{"compound": "ordered In₀.₂₅Al₀.₇₅P₀.₅Sb₀.₅", "space_group": "P3m1", "system": "neutral Al vacancy (V_Al) (next to 4 Sb), 32 atoms/cell", "method": "DFT (LDA)", "remark": "doubtful", "net spin moment of the cell [μB]": 0.208, "largest spin moment on one atom [μB]": 0.024}
{"compound": "Hf₅Fe₄Pd", "space_group": "P4/mmm", "system": "(101) surface plane, 6.0 Å thick layer", "method": "DFT-PBEsol", "density of states within about 0.2 eV of the Fermi level [states/eV per atom]": 0.927}
{"compound": "NiAs-type BaO", "method": "mBEEF", "remark": "doubtful: it includes the strain energy of another functional's geometry", "energy of formation [eV/atom]": -2.80, "measured": "BaO (NaCl type, Fm-3m): formation enthalpy -553.5 kJ/mol (298 K)"}
{"compound": "CdZrF₆", "space_group": "Fm-3m", "method": "DFT-PBEsol", "volume [Å³/atom]": 18.8}